We ran HSE12s+SOC on the (010) surface of Ca3PdCu (P21/m) (4.2 Å film) and found that its WF is 2.70 eV.
We ran LDA on the (1 1 0) facet of Hf₂MnIn (P4/mmm, tetragonal) (6.6 Å thick) and found that its WF is 4.18 eV.
When the (1 0 0) facet of LaPtAlSi₂ (I4mm, tetragonal) (13.0 Å thick) is calculated with BEEF-vdW, the WF is 4.10 eV.
When the (1 1 0) facet of Nb₂WCrC₂ (P4mm, tetragonal) (11.1 Å thick) is calculated with HLE17, the WF is 5.03 eV.
When the (100) surface of Zr2CoNi (P21/m) (9.8 Å film) is calculated with HSE06, the WF is 3.80 eV.
When the (100) surface of Ag8In3 (C2/m) (9.0 Å film) is calculated with r2SCAN, the WF is 4.10 eV.
When the (1 0 1) facet of TiCuGeSi (P4/nmm, tetragonal) (10.0 Å thick) is calculated with r2SCAN+SOC, the WF is 5.07 eV.
When a 2D sheet of ruthenium monosulfide (P4/nmm, tetragonal) (layer count 4) is calculated with r2SCAN+rVV10+SOC, the WF is 4.83 eV.
We ran PBEsol on the (0 1 0) facet of ordered InP₀.₅Sb₀.₅ (P2₁/m, monoclinic) (8.3 Å thick) (remark: doubtful) and found that its WF is 4.44 eV.
We ran r2SCAN on the (1 1 1) facet of niobium (Fd-3m, cubic) (6.6 Å thick) and found that its WF is 4.42 eV. In experiments on Nb (Im-3m), the work function is 4.37 eV (single crystal, (111) face, recommended from several methods).
We ran r2SCAN on the (101) surface of BaCoGe (P4/nmm) (14.8 Å film) (remark: doubtful: the cell isn't fully relaxed) and found that its WF is 3.12 eV.
We ran HSE06 on the (001) surface of Sc5SnBi4 (I4/m) (8.9 Å film) and found that its WF is 4.58 eV.
When a sheet of HfZrTaS6 is calculated with HSE06, the WF is 5.22 eV.
When the (0 1 0) facet of Ca₆AgGa₅ (Cmmm, orthorhombic) (23.0 Å thick) is calculated with PBEsol, the WF is 3.29 eV.
We ran r2SCAN+rVV10 on the (100) surface of Co2ZrGe2 (I4/mmm) (7.5 Å film) and found that its WF is 4.56 eV.
We ran r2SCAN on the (0 0 1) facet of Nb₆Mo₅Rh (Immm, orthorhombic) (6.8 Å thick) and found that its WF is 4.69 eV.
When the (0 1 0) facet of La₂IrPd (P2₁/m, monoclinic) (6.5 Å thick) is calculated with PBEsol, the WF is 3.19 eV.
We ran BEEF-vdW on the (1 0 0) facet of Hf₅C₄N (C2/m, monoclinic) (14.1 Å thick) and found that its WF is 4.31 eV.
We ran r2SCAN on the (1 1 0) facet of Ta₅Ru (P4/mmm, tetragonal) (6.8 Å thick) and found that its WF is 4.67 eV.
When the (110) surface of TaPd5Al4 (P4/mmm) (8.4 Å film) is calculated with optPBE-vdW, the WF is 4.79 eV.
When Cr substituting for V in a sheet of VPdTe4 (1 in 6) is calculated with PBEsol (remark: doubtful), the WF is 4.50 eV.
When a (10-10) surface slab of WRu₅ (thickness ≈ 8 Å, indexed as {11-20} in the underlying hexagonal cell) is calculated with HSE06, the WF is 4.32 eV.
We ran PBEsol on the (010) surface of TiMo3 (Immm) (6.6 Å film) and found that its WF is 4.76 eV.
We ran r2SCAN on the (0 0 1) facet of RuNi₄ (Immm, orthorhombic) (6.2 Å thick) and found that its WF is 4.12 eV.